Relaxed structures from a DFT study of interstitial C at the (114)[1-10] symmetric tilt grain boundary in C11b WSi2

They can include metastable forms and reference structures, such as a clean host or a free molecule. Learned potentials proposed many of the starting structures, and made any amorphous part.

A slab (1 C, 96 Si and 48 W atoms), relaxed in r2SCAN with the first 24 atoms held:
145
Lattice="6.8128 -5.9878 0 6.8128 5.9878 0 0 0 37.21" pbc="T T F"
Si 1.984 0.124 16.901
Si 6.526 0.124 16.901
Si 11.068 0.124 16.901
Si 6.538 -2.527 17.208
Si 4.267 3.461 17.208
Si 8.809 3.461 17.208
W 6.48 -5.102 17.763
W 4.209 0.886 17.763
W 8.751 0.886 17.763
Si 4.564 -1.54 18.155
Si 9.106 -1.54 18.155
Si 6.835 4.448 18.155
Si 7.688 -3.392 19.041
Si 5.416 2.596 19.041
Si 9.958 2.596 19.041
W 2.389 -0.975 19.374
W 6.931 -0.975 19.374
W 11.473 -0.975 19.374
Si 2.749 1.519 19.88
Si 7.291 1.519 19.88
Si 11.833 1.519 19.88
Si 4.812 -1.76 20.519
Si 9.355 -1.76 20.519
Si 7.083 4.228 20.519
Si 8.858 0.032 6.476
Si 4.195 0.499 6.512
Si 8.954 -2.524 6.92
C 6.541 -5.354 7.24
W 1.841 0.889 7.532
W 6.518 0.859 7.476
W 11.261 0.768 7.551
Si 2.079 -1.732 7.911
Si 11.02 -1.685 7.941
Si 6.573 -1.511 7.861
Si 8.852 1.85 8.136
Si 6.537 -3.75 8.186
Si 4.256 1.862 8.394
W 6.559 5.229 8.847
W 4.246 -0.735 8.921
W 8.826 -0.799 8.973
Si 6.6 2.691 9.242
Si 4.242 -3.314 9.3
Si 8.787 -3.338 9.39
Si 2.003 0.078 9.881
Si 6.544 0.105 9.867
Si 11.079 0.081 9.902
W 6.532 -2.475 10.404
W 4.275 3.508 10.396
W 8.808 3.525 10.398
Si 6.539 -5.037 10.844
Si 8.809 0.975 10.831
Si 4.272 0.941 10.854
Si 4.264 -1.629 11.344
Si 8.812 -1.634 11.387
Si 6.541 4.345 11.355
W 8.811 -4.192 11.875
W 6.539 1.798 11.863
W 11.088 1.795 11.86
Si 1.998 -0.769 12.354
Si 6.535 -0.759 12.361
Si 11.084 -0.764 12.366
Si 6.542 -3.339 12.842
Si 8.812 2.643 12.838
Si 4.271 2.638 12.851
W 4.266 0.08 13.335
W 8.814 0.082 13.334
W 13.354 0.08 13.328
Si 4.268 -2.49 13.856
Si 8.808 -2.493 13.866
Si 6.541 3.496 13.857
Si 2 0.922 14.337
Si 6.542 0.929 14.326
Si 11.084 0.927 14.331
W 1.997 -1.627 14.837
W 6.539 -1.627 14.836
W 11.082 -1.627 14.838
Si 6.548 -4.223 15.322
Si 4.277 1.764 15.325
Si 8.819 1.765 15.324
Si 4.258 -0.766 15.774
Si 8.8 -0.763 15.774
Si 6.529 5.222 15.775
W 4.296 -3.344 16.296
W 8.837 -3.345 16.301
W 6.566 2.643 16.297
W 7.211 -5.22 20.922
W 4.94 0.768 20.923
W 9.482 0.768 20.923
Si 7.104 -2.66 21.407
Si 4.833 3.327 21.407
Si 9.375 3.327 21.407
Si 2.624 -0.077 21.88
Si 7.166 -0.077 21.88
Si 11.708 -0.077 21.88
W 4.872 -3.505 22.367
W 9.413 -3.505 22.367
W 7.143 2.483 22.367
Si 4.889 -0.915 22.922
Si 9.431 -0.915 22.922
Si 7.16 5.073 22.922
Si 7.148 -4.355 23.365
Si 4.877 1.633 23.365
Si 9.419 1.633 23.365
W 2.62 -1.788 23.859
W 7.162 -1.788 23.859
W 4.891 4.2 23.859
Si 2.612 0.771 24.374
Si 7.154 0.771 24.374
Si 11.696 0.771 24.374
Si 4.887 -2.641 24.848
Si 9.429 -2.641 24.848
Si 7.158 3.347 24.848
W 0.344 -0.067 25.353
W 4.886 -0.067 25.353
W 9.428 -0.067 25.353
Si 7.157 -3.502 25.863
Si 4.886 2.486 25.863
Si 9.428 2.486 25.863
Si 2.615 -0.918 26.383
Si 7.157 -0.918 26.383
Si 11.699 -0.918 26.383
W 2.617 1.642 26.795
W 7.159 1.642 26.795
W 11.701 1.642 26.795
Si 4.887 -1.793 27.327
Si 9.429 -1.793 27.327
Si 7.158 4.194 27.327
Si 7.158 -5.173 27.926
Si 4.887 0.815 27.926
Si 9.429 0.815 27.926
W 7.158 -2.631 28.288
W 4.887 3.357 28.288
W 9.428 3.357 28.288
Si 2.617 0.111 28.946
Si 7.159 0.111 28.946
Si 11.701 0.111 28.946
Si 4.886 -3.529 29.288
Si 9.427 -3.529 29.288
Si 7.157 2.459 29.288
W 4.891 -1.058 29.691
W 9.433 -1.058 29.691
W 7.162 4.93 29.691
Si 2.62 -1.387 30.715
Si 7.162 -1.387 30.715
Si 11.704 -1.387 30.715

A slab (96 Si and 48 W atoms), relaxed in r2SCAN with the first 24 atoms held:
144
Lattice="6.8128 -5.9878 0 6.8128 5.9878 0 0 0 37.21" pbc="T T F"
Si 1.984 0.124 16.901
Si 6.526 0.124 16.901
Si 11.068 0.124 16.901
Si 6.538 -2.527 17.208
Si 4.267 3.461 17.208
Si 8.809 3.461 17.208
W 6.48 -5.102 17.763
W 4.209 0.886 17.763
W 8.751 0.886 17.763
Si 4.564 -1.54 18.155
Si 9.106 -1.54 18.155
Si 6.835 4.448 18.155
Si 7.688 -3.392 19.041
Si 5.416 2.596 19.041
Si 9.958 2.596 19.041
W 2.389 -0.975 19.374
W 6.931 -0.975 19.374
W 11.473 -0.975 19.374
Si 2.749 1.519 19.88
Si 7.291 1.519 19.88
Si 11.833 1.519 19.88
Si 4.812 -1.76 20.519
Si 9.355 -1.76 20.519
Si 7.083 4.228 20.519
Si 8.807 -0.014 6.484
Si 4.304 0.55 6.468
Si 9.043 -2.541 6.937
W 6.522 0.775 7.515
W 2.082 0.904 7.533
W 11.036 0.863 7.559
Si 1.937 -1.67 7.923
Si 11.115 -1.598 7.901
Si 6.555 -1.695 7.955
Si 6.542 -4.164 8.142
Si 8.807 1.857 8.184
Si 4.28 1.887 8.382
W 4.261 -0.747 8.916
W 6.549 5.242 8.926
W 8.814 -0.823 8.969
Si 4.268 -3.299 9.283
Si 6.58 2.688 9.263
Si 8.785 -3.348 9.37
Si 2.004 0.075 9.887
Si 6.547 0.071 9.894
Si 11.069 0.089 9.891
W 6.544 -2.489 10.404
W 4.271 3.494 10.399
W 8.814 3.51 10.391
Si 6.535 -5.036 10.824
Si 8.806 0.965 10.833
Si 4.28 0.931 10.856
Si 4.265 -1.643 11.341
Si 6.543 4.356 11.325
Si 8.817 -1.647 11.382
W 8.814 -4.196 11.877
W 6.542 1.794 11.866
W 11.085 1.794 11.87
Si 1.997 -0.774 12.35
Si 6.539 -0.778 12.36
Si 11.09 -0.767 12.357
Si 6.543 -3.35 12.843
Si 4.274 2.64 12.843
Si 8.812 2.639 12.836
W 4.271 0.076 13.334
W 8.812 0.079 13.335
W 13.357 0.075 13.333
Si 4.268 -2.496 13.857
Si 8.811 -2.498 13.865
Si 6.541 3.494 13.853
Si 2.001 0.918 14.335
Si 6.543 0.925 14.326
Si 11.086 0.924 14.329
W 1.999 -1.629 14.838
W 6.54 -1.628 14.84
W 11.082 -1.629 14.838
Si 6.549 -4.225 15.322
Si 4.279 1.763 15.322
Si 8.819 1.764 15.322
Si 4.258 -0.768 15.774
Si 8.8 -0.764 15.773
Si 6.529 5.221 15.773
W 4.295 -3.346 16.299
W 8.838 -3.346 16.302
W 6.566 2.643 16.298
W 7.211 -5.22 20.922
W 4.94 0.768 20.923
W 9.482 0.768 20.923
Si 7.104 -2.66 21.407
Si 4.833 3.327 21.408
Si 9.375 3.327 21.407
Si 2.624 -0.077 21.88
Si 7.166 -0.077 21.88
Si 11.708 -0.077 21.881
W 4.871 -3.505 22.367
W 9.413 -3.504 22.367
W 7.142 2.483 22.367
Si 4.888 -0.915 22.922
Si 9.43 -0.915 22.922
Si 7.159 5.073 22.922
Si 7.147 -4.354 23.365
Si 4.876 1.633 23.365
Si 9.418 1.633 23.365
W 2.62 -1.787 23.859
W 7.161 -1.787 23.859
W 4.891 4.2 23.859
Si 2.612 0.771 24.374
Si 7.154 0.771 24.374
Si 11.695 0.772 24.374
Si 4.887 -2.641 24.849
Si 9.429 -2.641 24.849
Si 7.158 3.347 24.849
W 0.344 -0.066 25.353
W 4.886 -0.066 25.353
W 9.427 -0.066 25.353
Si 7.157 -3.502 25.863
Si 4.886 2.486 25.863
Si 9.428 2.486 25.863
Si 2.615 -0.917 26.383
Si 7.157 -0.917 26.383
Si 11.698 -0.917 26.383
W 2.617 1.643 26.795
W 7.159 1.643 26.795
W 11.7 1.643 26.795
Si 4.887 -1.793 27.328
Si 9.429 -1.793 27.328
Si 7.158 4.195 27.328
Si 7.157 -5.173 27.926
Si 4.886 0.815 27.926
Si 9.428 0.815 27.926
W 7.158 -2.631 28.288
W 4.887 3.357 28.288
W 9.429 3.357 28.288
Si 2.616 0.111 28.947
Si 7.158 0.111 28.947
Si 11.7 0.111 28.947
Si 4.887 -3.528 29.289
Si 9.429 -3.528 29.289
Si 7.159 2.459 29.289
W 4.889 -1.058 29.692
W 9.431 -1.058 29.692
W 7.16 4.93 29.692
Si 2.618 -1.387 30.716
Si 7.16 -1.387 30.716
Si 11.702 -1.387 30.716
